DFT results

Q: What does DFT-r2SCAN give for CuMgInTe₃ in Cm, #8?
A: The rigidity modulus is 18 GPa and the Young's modulus is 47 GPa.

Q: What does DFT-r2SCAN give for MnPdGe in P-62m, #189?
A: The rigidity modulus is 36 GPa and the Young's modulus is 98 GPa.

Q: What does DFT-r2SCAN give for Ti2TaSn in Fm-3m?
A: The rigidity modulus is 47 GPa and the Young's modulus is 126 GPa.

Task: estimate the DFT-r2SCAN result for Eu₂MgH₆ in P-3m1, #164.
Answer: rigidity modulus 43 GPa and Young's modulus 101 GPa

Q: What does DFT-r2SCAN give for V₁₂Al₃C₈ in P6₃/mcm, #193?
A: The rigidity modulus is 160 GPa and the Young's modulus is 383 GPa.

Task: estimate the DFT-r2SCAN result for Ca2Cu7Al3 in P2/m.
Answer: rigidity modulus 47 GPa and Young's modulus 122 GPa

Task: estimate the r2SCAN+rVV10 result for yttrium thiophosphate in P-1, #2.
Answer: rigidity modulus 12 GPa and Young's modulus 31 GPa

Q: What does DFT-r2SCAN give for LiCaSb in F-43m, #216?
A: The rigidity modulus is 16 GPa and the Young's modulus is 40 GPa.